Within DD-RSH-CAM, a substitutional silicon impurity at the hafnium site in monoclinic HfO2 (P21/c) (remark: the carriers may be the host's own; a charge may not be stable) is found to have a transition level (4+/2+) above Ev of 1.18 eV, a transition level (4+/2+) below Ec of 5.61 eV, a transition level (2+/0) above Ev of 1.91 eV and a transition level (2+/0) below Ec of 4.87 eV. In experiments on SiC (4H, P63mc), the defect level above the valence band is 0.628 eV (single crystal, for B, acceptor) and the defect level above the valence band is 647 meV, or 0.647 eV (for B, acceptor, hexagonal site, photoluminescence). Within DD-r2SCAN, a substitutional boron impurity at the carbon site in 4H-SiC (quasi-cubic C site, spin moment 1 μB in charge state 0 and 0 μB in charge state -1) is found to have an acceptor level (0/1-) above Ev of 0.75 eV and an acceptor level (0/1-) below Ec of 2.76 eV. Within r2SCAN with HSE06 band edges + a polaron self-interaction correction, a substitutional barium impurity at the silicon site in alpha-Si3N4 (substitutional on Wyckoff letter c (multiplicity 6), nitrogen coordination number 4, mean neighbour distance 1.74 Å) (remark: a charge may not be stable; the host's gap may be too narrow) is found to have a double acceptor level (1-/2-) above Ev of 3.19 eV and a double acceptor level (1-/2-) below Ec of 2.95 eV. an extra Mo atom in amorphous In2O3 (mean over cells' lowest sites) was studied in DD-PBE0 on r2SCAN geometries (remark: not checked against measurements; a learned potential made the glass; charge or spin leaves the guest in some cells; an electronic state is unsure; a charge between them is left out, as it didn't stay on the guest; inside a band), where its transition level (6+/0) above Ev equals 2.69 eV.